Simulation summary

| Compound | Symmetry | Method | Result |
|---|---|---|---|
| orthorhombic CuGeAsSe | Pca2_1 | HSE06 | calculated smallest valence-to-conduction band separation at the same k-point 0.75 eV; density 5.48 g/cc; E_compound − E_competing phases -11 meV atom⁻¹ |
| HfGeO4 | I41/a | AMSET without the carriers' screening of phonons (r2SCAN's bands fitted to HSE06's, with spin-orbit coupling) | fraction of hole scattering due to polar phonons in the pure crystal at 900 K 98 %; p-type power factor anisotropy at 900 K (AMSET, best-axis peak over worst-axis value at the same doping) 2.1; AMSET best-axis power factor S²σ at optimal hole doping at 900 K 6.0 μW/(cm K²); AMSET electrical conductivity at 900 K for a hole concentration of 10¹⁹ cm⁻³ 1 S/cm; hole drift mobility μ computed using AMSET at a carrier density of 10¹⁹ cm⁻³ and 900 K 1 cm² V⁻¹ s⁻¹ |